Simulation summary

orthorhombic MgZn4SeTe4 (Imm2), +1.2% [001] uniaxial strain
functional: DFT (r2SCAN)
strain energy Es: 0.526 meV atom⁻¹
applied uniaxial stress (σ > 0 for tension): 0.501 GPa

Nb (Im-3m), -1.5% uniaxial strain along [001]
functional: GFN1-xTB (tight binding)
strain energy Es: 0.884 meV atom⁻¹
applied uniaxial stress (σ > 0 for tension): -1.329 GPa

ZnO, +1.6% (10-10) biaxial strain, out-of-plane dimension fixed
functional: DFT (PBEsol)
strain energy Es: 4.371 meV atom⁻¹
avg. in-plane stress (+ = tension): 4.831 GPa

1T-HfS2, (0001) in-plane biaxial strain of +1%
functional: DFT-LDA
strain energy Es: 2.342 meV atom⁻¹
avg. in-plane stress (+ = tension): 1.789 GPa

monoclinic SrTa2S5O (Cm), +1% [001] uniaxial strain
functional: r2SCAN+rVV10
strain energy Es: 0.239 meV atom⁻¹
applied uniaxial stress (σ > 0 for tension): 0.355 GPa

monoclinic Ta5Pt (C2/m), +1.5% (100) biaxial strain, out-of-plane dimension fixed
functional: SevenNet-0 (machine-learned potential)
strain energy Es: 10.64 meV atom⁻¹
avg. in-plane stress (+ = tension): 6.141 GPa

orthorhombic BSeCl (Amm2), +2% [010] uniaxial strain
functional: r2SCAN+D3(BJ)
strain energy Es: 0.420 meV atom⁻¹
applied uniaxial stress (σ > 0 for tension): 0.266 GPa

α-V2O5 (Pmmn), +4.5% [010] uniaxial strain
functional: DFT (r2SCAN)
strain energy Es: 8.970 meV atom⁻¹
applied uniaxial stress (σ > 0 for tension): 5.084 GPa

tetragonal MgZn2O3 (I4/mmm), +2.25% (001) biaxial strain, out-of-plane dimension fixed
functional: PET-MAD-S 1.6 (machine-learned potential)
strain energy Es: 11.04 meV atom⁻¹
avg. in-plane stress (+ = tension): 7.659 GPa

orthorhombic Na2Pd3O4 (Immm), +2% strain along [001], no Poisson relaxation
functional: DFT (PBEsol)
strain energy Es: 1.668 meV atom⁻¹
applied uniaxial stress (σ > 0 for tension): 2.129 GPa

monoclinic HfTi5Mo2Ga4 (C2/m), +2.4% (001) biaxial strain, out-of-plane dimension fixed
functional: PET-OMAD-S (machine-learned potential)
strain energy Es: 16.40 meV atom⁻¹
avg. in-plane stress (+ = tension): 6.594 GPa

rhombohedral BN, +3% [11-20] uniaxial strain
functional: rev-vdW-DF2
strain energy Es: 19.71 meV atom⁻¹
applied uniaxial stress (σ > 0 for tension): 23.58 GPa